Simulation summary

1. gas-phase protolysis SiH(N(CH3)2)3 + CH3OH → Si(N(CH3)2)3(OCH3) + H2: transition-state theory with Eckart tunneling on PBE0-D3(BJ)//ωB97X-D3(BJ) (remark: the same calculation in ωB97M-V missed its lab check on rates) log10 of the bimolecular rate constant in cm³/(molecule·s) at 100 °C (high-pressure limit) -32.3, log10 of the bimolecular rate constant in cm³/(molecule·s) at 200 °C (high-pressure limit) -28.7, log10 of the bimolecular rate constant in cm³/(molecule·s) at 300 °C (high-pressure limit) -26.3, log10 of the bimolecular rate constant in cm³/(molecule·s) at 400 °C (high-pressure limit) -24.6
2. 4H-SiC [P63mc], Be on Si's site next to Mg on Si's site, 4H polytype, charge -1, spin 1/2, on the hexagonal site of Si and the hexagonal site of Si, about C1 symmetry, nucleus: C with 3 Si at 1.85 to 1.87 Å and 1 Mg at 2.17 Å, with the most spin: HSE06 (remark: may be spin-contaminated) A_iso(¹³C) 46.2 MHz, dipolar ¹³C hyperfine coupling constant T (A∥ = a_iso + 2T) 49.2 MHz, integrated spin magnetization in the atom's Voronoi volume 0.516 electrons, spin-up minus spin-down s occupation in the atom's PAW sphere 0.016 electrons, PAW-sphere p spin population of the atom 0.278 electrons
3. m-ZrO2, pair made of O-site C and Zr-site Ga, charge state +1, at the O site coordinated by 3 Zr at 2.05–2.16 Å: r2SCAN (remark: such values missed their lab check, which had only other elements) initial-state Zr 3d core-level shift ΔEB with respect to the perfect crystal for the atom at 2.7 Å from the defect centre -0.08 eV, initial-state Zr 3d core-level shift ΔEB with respect to the perfect crystal for the atom at 2.9 Å from the defect centre 0.54 eV, initial-state Zr 3d core-level shift ΔEB with respect to the perfect crystal for the atom at 3.8 Å from the defect centre 0.37 eV, initial-state Zr 3d core-level shift ΔEB with respect to the perfect crystal for the atom at 4.0 Å from the defect centre 0.39 eV
4. gaseous GeCl2(NMe2)2, name: dichlorobis(dimethylamino)germane: G0W0@ωB97X-D3(BJ)//ωB97X-D3(BJ) IE of occupied level 13, numbered from the top with degenerate levels merged 15.9 eV, IE of occupied level 14, numbered from the top with degenerate levels merged 16.4 eV, IE of occupied level 15, numbered from the top with degenerate levels merged 17.8 eV
5. N replacing O near the interface between an Al2O3 overlayer and GaN(0001), interface 1: amorphous Al2O3 on the (0001) Ga-terminated face of GaN, site 0.8 Å into the Al2O3, bonded to 2 Al + 1 Ga: HSE06 (remark: one site in one model) total spin magnetic moment (q = +1) 0.00 μB, shortest interatomic distance from the N atom to a bonded neighbour, O, charge state +1 1.462 Å, IAO-based partial atomic charge on N at total charge +1 -0.58 e
6. B2 Zr1 [P6/mmm], Zr-site Mg, Δμi ≤ 0 and vacancy E_f ≥ 0 as the only bounds on the rich limits, no limits from other compounds: optB86b-vdW on r2SCAN geometries (remark: not checked against measurements; may not be converged with the cell's size) solution energy of Mg under Zr-rich conditions, relative to bulk Mg 2.79 eV, solution energy of Mg under B-rich conditions, relative to bulk Mg -0.37 eV
7. B1 MgO, pair made of Mg-site Li and O-site N, charge -1, spin 1/2, about C4v symmetry, nucleus: Mg with 5 O at 2.06 to 2.11 Å and 1 N at 2.14 Å, 2.14 Å from the atom with the most spin: DD-PBE0 on HSE06 geometries ²⁵Mg quadrupolar coupling constant CQ 2.60 MHz, integrated spin magnetization in the atom's Voronoi volume 0.050 electrons
8. clean Al(111) single-crystal surface, ordered monolayer of the phosphonic acid C2H7O3P (R-PO(OH)2 → RPO3H* + ½ H2, R = ethyl), Γ = 4.15 molecules nm⁻², 2/cell: optB88-vdW on rev-vdW-DF2 geometries (remark: not checked against measurements; a thicker slab binds a little more weakly) per-molecule reaction energy ΔEr (from the uncoated surface and gaseous reactant, ΔEr < 0 favorable) -2.86 eV
9. Rh1 Si1 [Pnma], Ta diffusion by exchange with a vacancy, replacing rhodium, paired with a rhodium vacancy, b the shortest and c the longest axis: RPBE on r2SCAN geometries (remark: not checked against measurements; may not be converged with the cell's size) impurity–vacancy binding energy (positive if attractive) 0.29 eV
10. In-Ga-Zn oxide (amorphous, 10:1:1 metal atomic ratio), O atom (neighbours In at 2.07 Å (which has 4 O), In at 2.14 Å (5 O), In at 2.17 Å (5 O); 2.42 Å from the defect) at an O vacancy (charge 0; the missing O was bonded to 4 In; nearest metals In at 1.8 Å, In at 2.0 Å, In at 2.4 Å, In at 2.7 Å and In at 3.9 Å): r2SCAN (remark: not checked against measurements; a learned potential made the glass; with the core hole its sign may differ) initial-state O 1s binding energy relative to the average for oxygen in the defect-free film 0.28 eV, initial-state ΔBE(O 1s) vs. the same atom without the defect 0.39 eV
11. ferroelectric Pca21-phase Hf0.5Zr0.5O2 with uncompensated V_O (3.12% of O sites), (111)-oriented film at 0% epitaxial strain, biaxial, one Hf16Zr16O62 special quasirandom structure, uniform switching through the t-phase: LDA (remark: the same calculation in r2SCAN+rVV10 missed its lab check; real films switch at far lower fields) intrinsic coercive field from the maximum slope of the switching path, forward 15.3 MV/cm, intrinsic coercive field from the maximum slope of the switching path, backward 15.4 MV/cm
12. wurtzite AlN, pair made of Al-site Hf and a missing Al atom, charge -1, spin 1/2, about C1 symmetry, nucleus: Al with 4 N at 1.88 to 1.90 Å, 4.6 Å from the atom with the most spin: PBEsol on HSE06 geometries e²qQ/h of ²⁷Al 1.84 MHz, integrated spin magnetization in the atom's Voronoi volume 0.004 electrons
13. pristine α-Al2O3(0001), ordered monolayer of the carboxylic acid C8H8O2 (R-COOH → RCOO* + H*, R = benzyl, H* on a surface anion), Γ = 2.56 molecules nm⁻², 1/cell: rev-vdW-DF2 (remark: this kind of calculation missed its lab check; such changes were mostly too negative) coating-induced work function change Δφ from the vacuum level shift under flat-band conditions -1.44 eV
14. a-In-Zn-O (cation ratio In:Zn = 2:1), O atom (bonded to 4 In; 3.53 Å from the defect) at an O vacancy holding one H (charge -1; as H on metal; the missing O was bonded to 4 In; nearest metals In at 1.7 Å, In at 2.4 Å, In at 2.5 Å, In at 2.5 Å and Zn at 2.8 Å): HSE06 on r2SCAN geometries (remark: such values missed their lab check; a learned potential made the glass; it may ionize in a larger cell; metals trap two of the electrons, and in HSE06 such forms are almost never as stable as charge +1; includes a lasting rearrangement of the glass; the sign means little, as η is near 1) nuclear quadrupole coupling constant C_Q of ¹⁷O 2.83 MHz
15. β-Si3N4(0001) surface with 6.0 NH2/nm² and 6.0 NH/nm², reaction N-SiH2(NEt2)* + NH3 + NH3 → N-SiH2(NH2)* + HNEt2 + NH3 (co-reactant's ligand exchange; following N-H* + SiH2(NEt2)2 → N-SiH2(NEt2)* + HNEt2; the grafted Si is bonded to one NH of the surface), cell area 1.50 nm²: transition-state theory on rev-vdW-DF2//r2SCAN+rVV10 (remark: r2SCAN+rVV10 missed its lab check on barriers) log10 of the rate constant (s⁻¹) for reaction from the adsorbed state at 100 °C -5.6, log10 of the rate constant (s⁻¹) for reaction from the adsorbed state at 200 °C -2.7, log10 of the rate constant (s⁻¹) for reaction from the adsorbed state at 300 °C -0.9, log10 of the rate constant (s⁻¹) for reaction from the adsorbed state at 400 °C 0.4
16. the reaction Al(CH3)3* → Al(CH3)2* + CH3* on Al/Sc-terminated Al3Sc(111) precovered with 2.5 acac per nm², 2.03 nm² cell, acac: acetylacetonate: harmonic transition-state theory on optB88-vdW//rev-vdW-DF2 (remark: the same calculation in rev-vdW-DF2 missed its lab check on clean surfaces' barriers; the layer rearranges into a higher form than its reference, and a lower one may exist) log10 k_fwd (s⁻¹) at 200 °C 6.4, log10 k_fwd (s⁻¹) at 300 °C 7.5, log10 k_fwd (s⁻¹) at 400 °C 8.2, log10 of the reverse rate coefficient in s⁻¹ per surface site at 300 °C, for unit coverages of the reacting species 2.8, log10 of the reactive sticking coefficient at 300 °C, neglecting site blocking by the layer -3.0
17. nitrogen substituting for oxygen together with added hydrogen near the amorphous HfO2/amorphous In2O3 interface, 0.6 Å into the a-In2O3 from interface 1: HSE06 (remark: one site in one model; shallow levels aren't counted; the passivant doesn't stay bonded at the defect; includes a wider rearrangement of the stack; a more oxidized form may be more stable; its depth differs with its charge) lowest-formation-energy charge state with the Fermi level at the valence band edge of amorphous In2O3 6 e, stable charge q with the Fermi energy at the amorphous In2O3 conduction-band edge 0.00 e
18. In-Ga-Zn oxide (amorphous, 3:2:1 metal atomic ratio), O atom (bonded to 2 In, 1 Ga and 1 Zn; 3.57 Å from the defect) at interstitial H (charge +1; as a hydroxyl; nearest metals Ga at 2.4 Å, Zn at 2.7 Å, In at 2.7 Å, Ga at 2.8 Å and In at 3.2 Å): LAK on r2SCAN geometries (remark: such values missed their lab check; a learned potential made the glass) nuclear quadrupole coupling constant C_Q of ¹⁷O -2.49 MHz
19. N dangling bond (backed by two Si) near the interface of Si3N4 on GaN(1-100), 3.1 Å into the amorphous Si3N4 from interface 1, total charge 0, reaction: N• + H2 → N-H + H: LC-ωPBE (remark: one path at one site in one model; not checked against measurements) initial-state energy on the reaction path, measured from the bare neutral dangling bond and isolated H2 0.78 eV, relative energy of the transition state (zero: separated neutral dangling bond and H2 gas molecule) 1.06 eV, energy change from the isolated neutral dangling bond and gaseous H2 to the final state 0.10 eV, reaction energy referenced to isolated reactants, with the products fully separated -0.13 eV
20. elementary step H2O(ads) + I(ads) → HI(ads) + OH(ads) on NiSi(010) (Ni/Si termination, axes b < a < c): RPBE//rev-vdW-DF2 (remark: not checked against measurements) ΔrE for separately adsorbed species 0.47 eV
21. bulk ZnTe (F-43m) in which 3.12% of the zinc sites are occupied by sodium (impurity density 5.6×10²⁰ cm⁻³), periodic doping, neutral charge state, lattice vectors held at pristine r2SCAN+rVV10 values, SOC off: r2SCAN (remark: not checked against measurements) energy shift of the top of the valence band on doping, with the cores of the host atoms lined up 0.068 eV, Bloch character retained by the valence band edge 95 %, projection of the VBM state onto Na 0.1 %, doping-induced conduction band edge shift (aligned at the host cores) 0.060 eV, retained spectral weight at the conduction band minimum (CBM) 92 %, proportion of the CBM wavefunction residing on Na 0.0 %
22. Hf-N bond rupture in Hf(NH2)3-NHHf(NH2)3 (model cluster of a nitrogen-rich hafnium nitride) by H3PO4 in aqueous solution, 1 M etchant, 3 more waters treated explicitly, bond from the metal to the incoming group forms first: LC-ωPBE-D3(BJ)/SMD//B3LYP-D4 (remark: this method missed its lab check; the metal has fewer neighbors than in many solids, so may react far more easily than its film; the metal may hold too few waters; ωB97M-V's barriers on metals are below measured ones; forms with a further bridge, which can be much lower, were left out) Gibbs free energy barrier at 25 °C (largest rise from the reactants or any preceding minimum, including off-path minima) 79.1 kJ mol⁻¹, log10 of the pseudo-first-order Eyring rate constant per bond in s⁻¹ at 25 °C and 1 mol/L etchant -1.1
23. single-layer WS2 with an amorphous HfO2 overlayer, Hf atom (bonded to 5 O at 1.93 to 2.12 Å; 2.5 Å from the defect's centre; 2.0 Å into the amorphous HfO2 from the interface) at an O vacancy (charge +2; 2.1 Å into the amorphous HfO2 from the interface) in a stack: HSE06 ΔSCF on HSE06+D3(BJ) geometries (remark: atoms' shifts narrowly missed their lab check; one small model of the interface; includes a wider rearrangement of the stack; the frozen core made Hf's shifts 21% too large in test molecules) EB(Hf 4f, with defect) − EB(Hf 4f, same atom without defect) 0.47 eV
24. Mo3 Si1 [Pm-3n], He trapped at a vacancy of Mo: r2SCAN+rVV10 on rescaled r2SCAN geometries (remark: not checked against measurements) log₁₀(N_vac/N_host) for a trapped He fraction of 0.5 at T = 100 °C -57.4, log₁₀(N_vac/N_host) for a trapped He fraction of 0.5 at T = 400 °C -31.8, log₁₀(N_vac/N_host) for a trapped He fraction of 0.5 at T = 800 °C -19.9